Computed values

With rev-vdW-DF2, we obtain for CO2(ads) on CH-precovered Ir(111) with a CH areal density of 3.9 × 10^14 cm⁻² (slab cell with a surface area of 1.03 nm²) an O-C bond length of the adsorbed species of 1.17 Å.